* gas-phase reaction e + Mo(CO)₄(PH₃) → CO⁺ + Mo(CO)₃(PH₃) + 2e: B2GP-PLYP-D3(BJ)//ωB97X-D3(BJ) (remark: not checked against measurements) Eth (thermochemical, 0 K) 15.75 eV
* interstitial H near the interface of nitrided SiO2 on 4H-SiC(11-20), z = 3.8 Å into a-SiO₂ (z = 0 at interface 2), nearest bonded atoms 1 N at q = +1 and 1 Si at q = -1: HSE06 hybrid DFT (remark: one site in one model; its depth differs with its charge) net magnetic moment (spin only) in charge state +1 0.00 μ_B, nearest-neighbor distance of the H atom, to N, charge state +1 1.028 Å, IAO charge of the H atom, charge state +1 0.34 e
* elemental silicon (Si) (space group Fd3̄m, No. 227), at a constant hydrostatic tensile stress of 2 GPa: RPBE unit-cell parameter a 5.543 Å
* α-aluminum(III) oxide (space group R3̄c, No. 167), missing Al atom next to H at an interstitial site (v_Al–Hᵢ), charge -1, spin 1/2, about C1 symmetry, nucleus: Al with 6 O at 1.75 to 2.08 Å, 1.94 Å from the atom with the most spin: DD-PBE0 on HSE06 geometries ²⁷Al quadrupolar coupling constant -5.91 MHz, spin-up minus spin-down electron count in the atom's Voronoi cell -0.006 electrons